compound & space group & theory & density of electronic states g(E) within roughly 0.2 eV on either side of the Fermi level [states/eV per atom] & ħω_p,c [eV] & orientation-averaged ρλ product [10⁻¹⁶ Ω m²] & basal-plane ρλ [10⁻¹⁶ Ω m²] & ρ × λ parallel to the c axis [10⁻¹⁶ Ω m²] \\
\hline
LaCu & R-3m & r2SCAN meta-GGA & 1.179 & 2.652 & 14.82 & 13.55 & 18.20 \\